First-principles data

We ran r2SCAN+rVV10 on the bismuth tin telluride BiSn2Te4 (R-3m, no. 166) and found that its density is 6.89 g/cm³, its energy above competing phases is 12 meV/atom, its cohesive energy is 3.04 eV/atom and its states at Fermi level is 0.40 per eV per atom.
We ran r2SCAN on Y12ZrPd12Sn11 intermetallic (Amm2, no. 38) and found that its density is 7.89 g/cm³, its energy above competing phases is 28 meV/atom, its cohesive energy is 4.83 eV/atom and its states at Fermi level is 0.43 per eV per atom.
When Ca4MgTe3Se2 (Immm, no. 71) is calculated with r2SCAN, the density is 4.19 g/cm³, the energy above competing phases is 46 meV/atom and the cohesive energy is 4.06 eV/atom.
When LiAl6Sb6Br (Pmn2_1, no. 31) is calculated with r2SCAN+rVV10, the density is 4.04 g/cm³, the energy above competing phases is 48 meV/atom and the cohesive energy is 3.43 eV/atom.
We ran r2SCAN+rVV10 on NdRhO3 (Pnma) and found that its density is 8.21 g/cm³ and its energy above competing phases is 36 meV/atom.
We ran r2SCAN+rVV10 on Tl2Bi2SnO6 (P-3) and found that its density is 8.29 g/cm³, its energy above competing phases is 73 meV/atom and its cohesive energy is 4.04 eV/atom.
We ran r2SCAN on the barium praseodymium aluminum oxide BaPrAlO4 (P2_12_12_1, no. 19) and found that its density is 5.97 g/cm³ and its energy above competing phases is -13 meV/atom.
We ran r2SCAN on Sr2WMoO8 (I-4) and found that its density is 5.51 g/cm³ and its cohesive energy is 6.16 eV/atom.